Computed values

According to r2SCAN meta-GGA, the Sc-Zr-Ni-Pt compound ScZrNiPt [F-43m, No. 216] has a density of 9.41 g/cc.